## α-Al2O3 (R-3c), Al-site Ga (Ga_Al), charge +1, spin 1/2, about C1 symmetry, nucleus: O with 3 Al at 1.87 to 1.95 Å and 1 Ga at 2.04 Å, 2.67 Å from the atom with the most spin
r2SCAN on HSE06 geometries results
remark: in a test radical the isotropic part was over 25% off the all-electron value
a_iso(¹⁷O): -2.55 MHz
¹⁷O dipolar hyperfine coupling T (A∥ = a_iso + 2T): -4.85 MHz

## alpha-quartz GeO2 (P3_121), missing Ge atom (v_Ge), charge -3, spin 1/2, about C1 symmetry, nucleus: O with 2 Ge at 1.73 to 1.89 Å, part of the defect, 3.89 Å from the atom with the most spin
DD-PBE0 on HSE06 geometries results
remark: this charge is never the stable one
a_iso(¹⁷O): 0.04 MHz
¹⁷O dipolar hyperfine coupling T (A∥ = a_iso + 2T): -0.16 MHz
C_Q(¹⁷O): -6.20 MHz
N↑ − N↓ in the atom's Voronoi cell: 0.000 electrons

## alpha-quartz SiO2 (P3_221), Si-site Ga (Ga_Si), charge +1, spin 1, about C1 symmetry, nucleus: O with 2 Si at 1.59 to 1.64 Å, 2.56 Å from the atom with the most spin
HSE06 hybrid DFT results
remark: HSE06, which gave the structure, may spread the hole too far
a_iso(¹⁷O): -0.83 MHz
¹⁷O dipolar hyperfine coupling T (A∥ = a_iso + 2T): -4.24 MHz
C_Q(¹⁷O): -5.08 MHz
EFG asymmetry (V_xx − V_yy)/V_zz: 0.31
N↑ − N↓ in the atom's Voronoi cell: 0.045 electrons
net s-electron spin within the atom's projector augmented-wave sphere: 0.001 electrons

## ferroelectric orthorhombic HfO2, vacancy-vacancy pair (v_O–v_O), charge +1, spin 1/2, on the O site with 3 Hf at a mean 2.10 Å and the O site with 4 Hf at a mean 2.18 Å, about C1 symmetry, nucleus: O with 4 Hf at 2.12 to 2.29 Å, 2.12 Å from the atom with the most spin
HSE06 hybrid DFT results
remark: the electron may be partly the host's own
a_iso(¹⁷O): -10.0 MHz
¹⁷O dipolar hyperfine coupling T (A∥ = a_iso + 2T): -1.73 MHz
C_Q(¹⁷O): -1.16 MHz
EFG asymmetry (V_xx − V_yy)/V_zz: 0.83
N↑ − N↓ in the atom's Voronoi cell: 0.011 electrons
net s-electron spin within the atom's projector augmented-wave sphere: 0.001 electrons